Au$_{3}$Sb$_{2}$ (space group R$\bar{3}$m, No. 166), gallium substitutional on antimony, 1/14 substitution by PET-OMAD-S (machine-learned potential) (remark: doubtful: it relaxed to a cell whose proportions differ from the given one's by over 8%) → substitutional energy -0.35 eV
RaCd2P2 (space group I4/mmm), (101) surface, 12.2 Å film by hybrid DFT (HSE06) → average distance from each atom to its closest neighbor 2.771 angstrom, slab thickness between the outermost nuclei 11.10 angstrom, minimum interatomic distance 2.515 angstrom
In2Al3N5 (space group C2), (100) surface, 7.3 Å film by N12 → E$_{vac}$ − E$_{CBM}$ 3.30 eV
Ge3Si2C (space group P3m1), (11-20) surface, 5.5 Å film by hybrid DFT (HSE06) (remark: doubtful: it includes the strain energy of another functional's geometry) → surface energy γ 0.55 J m-2
Na4OBr2 (space group I4/mmm) by rSCAN (remark: doubtful: it includes the strain energy of another functional's geometry) → formation energy from the elements -1.69 eV/atom
PdCs$_{2}$SeTe (space group Cm, No. 8), bromine substitutional on tellurium, 1/7 substitution by DFT (r2SCAN) → substitutional energy -0.30 eV
Ba2V2Ni2As3P (space group C2) by PET-OMat-S (machine-learned potential) → G$_{H}$ 27.23 GPa, Young's modulus (Voigt–Reuss–Hill average) 70.92 GPa, highest Γ-point phonon frequency of the simulation cell 351.9 cm-1, ΔH$_{mix}$ relative to BaVNiP$_{2}$ (I$\bar{4}$m2) and BaVNiAs$_{2}$ (I$\bar{4}$m2) 2.236 meV/atom, polycrystalline Poisson's ratio ν (Hill average) 0.302, longitudinal acoustic velocity (polycrystalline average) 4.023 km s⁻¹
ZnRu$_{2}$W (space group Fm$\bar{3}$m, No. 225), (110) surface plane, film thickness 4.3 Å by BLYP (remark: doubtful: it includes the strain energy of another functional's geometry) → surface energy γ 1.74 J m-2
Ga$_{2}$Zn$_{3}$Ag$_{2}$ (space group C2/m, No. 12), (001) surface plane, film thickness 13.0 Å by AM05 (remark: doubtful: it includes the strain energy of another functional's geometry) → surface energy γ 0.85 J m-2
HgCu$_{2}$Br$_{3}$I (space group P1, No. 1), tellurium substitutional on iodine, 1/5 substitution by WC (remark: doubtful: the moment doesn't fit the electron count, so bands are partly filled on this k-mesh) → net spin magnetic moment per cell 0.758 Bohr magnetons, max. atomic spin moment m$_{s}$ 0.241 Bohr magnetons
GaAgAu$_{2}$Sc$_{4}$ (space group R$\bar{3}$m, No. 166), (11$\bar{2}$0) surface plane, film thickness 11.9 Å by DFT-PBEsol → surface energy γ 1.27 J m-2
VEuO$_{4}$, (001)-cut slab, ca. 11 Å thick by DFT-PBEsol → magnetic moment 1.00 μB/atom
LaNiCu2 (space group P-1), (001) surface, 18.0 Å film by hybrid DFT (HSE06) → DOS within ~0.2 eV of E$_{F}$ 0.456 states/eV per atom
Cu$_{2}$MgGeTe$_{4}$ (space group I$\bar{4}$2m, No. 121), cadmium substitutional on copper, 1/8 substitution by hybrid DFT (HSE06) → theoretical HOMO-LUMO gap 0.000 eV
Al$_{4}$Rh$_{2}$CoMn (space group I4mm, No. 107) by DFT (r2SCAN) (remark: doubtful) → magnetic moment 0.28 μB/atom
ScZr2Rh4Zn (space group R-3m), Li substituting for Zn, 1 in 4 by hybrid DFT (HSE06) (remark: doubtful: it includes the strain energy of another functional's geometry) → substitutional energy 0.34 eV